Compound, Symmetry, System, Functional, Result
Ca6Si2O, P21/c, interstitial Al, "the study of a defect (r2SCAN, against HSE06's band edges)", "ΔH_f of the defect at E_F = E_VBM + E_g/2 in its most favorable growth limit 2.43 eV; ΔE_f of the interstitial (E_F at mid-gap, μ of the pure element) 1.75 eV"
3R-MoSe2, R3m, O_Se, "the study of a defect (r2SCAN+rVV10, against HSE06's band edges)", ΔH_f of the defect at E_F = E_VBM + E_g/2 in its most favorable growth limit 0.67 eV; mid-gap defect formation energy minimised over sites and allowed chemical potentials 0.67 eV
orthorhombic As1 Cd1 P1 Sn1, I2_12_12_1, Li_i, "the study of a defect (r2SCAN+rVV10, against HSE06's band edges)", "ΔH_f of the defect at E_F = E_VBM + E_g/2 in its most favorable growth limit 0.15 eV; ΔE_f of the interstitial (E_F at mid-gap, μ of the pure element) -1.03 eV"
tetragonal O8 Ti1 Zr3, I-42m, Pb_Ti, "the study of a defect (r2SCAN, against HSE06's band edges)", ΔH_f of the defect at E_F = E_VBM + E_g/2 in its most favorable growth limit 1.52 eV
orthorhombic Ag2 Ge1 S1 Te2, Cmc2_1, Si_i, "the study of a defect (r2SCAN+rVV10, against HSE06's band edges)", "ΔH_f of the defect at E_F = E_VBM + E_g/2 in its most favorable growth limit 2.12 eV; ΔE_f of the interstitial (E_F at mid-gap, μ of the pure element) 0.92 eV"
monoclinic As2 O3, P2_1, H_i, "the study of a defect (r2SCAN+rVV10, against HSE06's band edges, with one trapped carrier's self-interaction removed)", ΔH_f of the defect at E_F = E_VBM + E_g/2 in its most favorable growth limit 1.48 eV
rhombohedral O4 Si1 Zn2, R-3, Cu_Zn, "the study of a defect (r2SCAN, against HSE06's band edges)", ΔH_f of the defect at E_F = E_VBM + E_g/2 in its most favorable growth limit 0.74 eV
GeAs2Se4, R-3m, Ag on Ge's site, "the study of a defect (r2SCAN+rVV10, against HSE06's band edges)", ΔH_f of the defect at E_F = E_VBM + E_g/2 in its most favorable growth limit -0.59 eV; mid-gap defect formation energy minimised over sites and allowed chemical potentials -0.59 eV
monoclinic La1 Nb7 O12, P2_1/c, Mg_i, "the study of a defect (r2SCAN, against HSE06's band edges)", "ΔH_f of the defect at E_F = E_VBM + E_g/2 in its most favorable growth limit 0.81 eV; ΔE_f of the interstitial (E_F at mid-gap, μ of the pure element) -1.32 eV"
tetragonal As4 Be1 Si2 Zn1, I-4, Na_Be, "the study of a defect (r2SCAN, against HSE06's band edges)", ΔH_f of the defect at E_F = E_VBM + E_g/2 in its most favorable growth limit 1.39 eV; mid-gap defect formation energy minimised over sites and allowed chemical potentials 1.39 eV
trigonal Ba1 O9 Si4, P321, F_i, "the study of a defect (r2SCAN, against HSE06's band edges, with one trapped carrier's self-interaction removed)", ΔH_f of the defect at E_F = E_VBM + E_g/2 in its most favorable growth limit 1.05 eV; E_f(F_i) at E_F = E_VBM + E_g/2 with μ_F at its elemental value -2.14 eV
orthorhombic Cu3 P1 Se4, Pmn2_1, N_i, "the study of a defect (r2SCAN, against HSE06's band edges)", "ΔH_f of the defect at E_F = E_VBM + E_g/2 in its most favorable growth limit 3.07 eV; ΔE_f of the interstitial (E_F at mid-gap, μ of the pure element) 2.04 eV"